First-principles data

rev-vdW-DF2 run on hexagonal MoSeTe [No. 186] finished: reciprocal of the direction-averaged inverse hole effective mass = 1.170 mₑ
DFT (r2SCAN) run on hexagonal CaPdNi₃B [No. 191], neutral missing Pd atom, supercell size: 36 atoms, reference: pure elements finished: E_f = 1.6 eV
hybrid DFT (HSE06) run on (010)-oriented monoclinic Al₅P₄Sb surface [No. 8], 5.9 Å thick film finished: calculated smallest direct gap = 1.013 eV
DFT (PBEsol) run on cubic ZrPtPd₄ [No. 216] finished: maximum phonon frequency at Γ (simulation cell) = 358.6 cm-1, ν (Hill average) = 0.326, longitudinal wave velocity of the polycrystalline aggregate = 5.011 km s⁻¹, vt (polycrystal) = 2.548 km s⁻¹, ΘD (elastic) = 338.6 K
LDA+U run on (010)-oriented monoclinic titanium orthosilicate surface [No. 14], 8.8 Å thick film finished: ionization potential = 7.9 eV
PET-OMAD-S (machine-learned potential) run on monoclinic BaScAuS₃ [No. 11], neutral missing S atom (next to 1 Au and 2 Sc), supercell size: 48 atoms, reference: pure elements finished: E_f = 2.3 eV
DFT (PBEsol) run on Sr2Pt3PdAl4 [P-4m2], neutral Pt-on-Al antisite (site 2 of 3), 30-atom cell finished: N(E) within ~0.4 eV of EF = 0.466 states/eV per atom
DFT (r2SCAN) run on (110)-oriented Heusler ScPd₂In surface, 9.2 Å thick film finished: work function = 4.0 eV
vdW-DF-C09 run on (110)-oriented tetragonal AgBSe₂ surface [No. 122], 4.0 Å thick film (remark: doubtful: it includes the strain energy of another functional's geometry) finished: γ_surf = 0.4 J/m²
hybrid DFT (HSE06) run on hexagonal SrCaNI [No. 186], neutral missing Ca atom, cell size N_atoms = 32 finished: calculated largest gap near EF = 1.442 eV, calculated gap between the highest occupied and lowest unoccupied levels = 0.391 eV, total spin magnetic moment of the cell = 2 μ_B, highest spin magnetic moment among all atomic sites = 0.445 μ_B
hybrid DFT (HSE06) run on tetragonal Pd₇CuAs₂ [No. 139] (remark: doubtful: it includes the strain energy of another functional's geometry) finished: ΔHf = -0.4 eV atom⁻¹
r2SCAN+rVV10 run on trigonal cobalt(II) selenide [No. 164], neutral Co interstitial, cell size N_atoms = 36 (remark: doubtful: the result may have an error that comes from the set-up or the analysis) finished: maximum host-atom displacement Δr_max = 2.177 Å
PET-MAD-S 1.6 (machine-learned potential) run on hexagonal Sc₃Pd₂Al₃Si [No. 189] finished: ΔHf = -0.8 eV atom⁻¹
vdW-DF3-opt1 run on Cd4S3Te [Cm], (010) surface, 6.4 Å film (remark: doubtful: it includes the strain energy of another functional's geometry) finished: γ_surf = 0.4 J/m²
DFT (PBEsol) run on Ni3Au3InSn5 [P3m1], neutral Ni vacancy (site 1 of 3), 36-atom cell, from the pure elements finished: E_f = 0.7 eV
rVV10 run on trigonal WVS₃Te [No. 156] finished: a = 3.310 Å, c-axis lattice parameter = 25.40 Å
vdW-DF3-opt2 run on WMoS2Se2 [Pmc21], sheet, 1 layer finished: reciprocal of the direction-averaged inverse hole effective mass = 0.513 mₑ
hybrid DFT (HSE06) run on (110)-oriented cubic GdCu surface [No. 221], 14.6 Å thick film (remark: doubtful: it includes the strain energy of another functional's geometry) finished: γ_surf = 0.9 J/m²
DFT-LDA run on Sn3GeO8 [Cm], neutral Ge interstitial, 36-atom cell, from the pure elements (remark: doubtful: it includes the strain energy of another functional's geometry) finished: E_f = 0.4 eV
DFT (r2SCAN) run on rhombohedral BaIrZnIn [No. 160], Cu-for-Zn substitution, sublattice concentration 1/8 finished: substitution energy E_sub = 0.6 eV
DFT (r2SCAN) run on tetragonal Ti₂MnPd₉ [No. 123], Mg-for-Mn substitution, sublattice concentration 1/4 finished: N(E) within ~0.4 eV of EF = 0.535 states/eV per atom, spin polarisation near the Fermi level = 3.48 %, total spin magnetic moment of the cell = 13.18 μ_B, highest spin magnetic moment among all atomic sites = 4.319 μ_B
HSE06+D3(BJ) run on trigonal Mo₃S₃Se₂Te [No. 156], neutral Te interstitial, supercell size: 36 atoms, reference: pure elements (remark: doubtful: it includes the strain energy of another functional's geometry) finished: E_f = 1.9 eV
AM05 run on orthorhombic V₁₁Mo [No. 71], neutral missing vanadium atom (site 4 of 5), cell size N_atoms = 24 finished: N(E) within ~0.4 eV of EF = 1.506 states/eV per atom
DFT (r2SCAN) run on (010)-oriented orthorhombic Mo₃CoNi₂Si₃ surface [No. 44], 6.1 Å thick film finished: calculated Eg = 0.0 eV
rVV10 run on HfTaSe2Te2 [P2/m] finished: N(E) within ~0.2 eV of EF = 0.471 states/eV per atom, arithmetic mean of the Voigt and Reuss shear moduli = 22.01 GPa, E_Hill = 54.47 GPa, ν (Hill average) = 0.237
hybrid DFT (HSE06) run on (110)-oriented tetragonal MoIr₂Al surface [No. 123], 4.0 Å thick film finished: N(E) within ~0.2 eV of EF = 0.611 states/eV per atom
DFT (r2SCAN) run on NiV2O6 [Amm2], (010) surface, 5.3 Å film finished: ionization potential = 7.8 eV
rev-vdW-DF2 run on triclinic AuCoF₆ [No. 2] finished: highest spin magnetic moment among all atomic sites = 2.950 μ_B
PET-MAD-S 1.6 (machine-learned potential) run on tetragonal CaY₂Ru [No. 123] finished: arithmetic mean of the Voigt and Reuss shear moduli = 19.79 GPa, E_Hill = 51.10 GPa, second-order elastic constant C11 = 107.8 GPa, second-order elastic constant C12 = 0.83 GPa, second-order elastic constant C13 = 24.95 GPa, second-order elastic constant C33 = 55.94 GPa
hybrid DFT (HSE06) run on monoclinic Mg₃ZnIn [No. 12], neutral missing Mg atom (next to 3 In, 7 Mg and 3 Zn), cell size N_atoms = 30 finished: N(E) within ~0.4 eV of EF = 0.334 states/eV per atom
DFT (r2SCAN) run on monoclinic MgZn₃Mo₄O₁₆ [No. 5] finished: ΔHf = -2.2 eV atom⁻¹
DFT (PBEsol) run on orthorhombic CoNiSi₂ [No. 26] finished: ΔHf = -0.6 eV atom⁻¹